DFT results

formula & symmetry & case & method & remark & defect formation energy [eV] \\
\hline
Cd1 Cl6 Na2 Pb1 & No. 146 & neutral V$_{Cl}$ center (site 1 of 2), 30-atom cell, from the pure elements & HSE06 & doubtful: it includes the strain energy of another functional's geometry & 3.4 \\
Cu2Sb2Se5 & - & neutral Se-on-Cu antisite in a sheet, 36-atom cell, from the pure elements & vdW-DF & doubtful: it includes the strain energy of another functional's geometry & 0.5 \\
Pt7 Sb1 & No. 225 & neutral Pt$_{Sb}$ center, 32-atom cell, Pt-rich & PET-OMAD-S (machine-learned potential) & - & 0.4 \\
Al8 In1 & No. 139 & neutral In$_{Al}$ center (next to 10 Al and 2 In), 27-atom cell, Al-rich & r²SCAN & - & -0.1 \\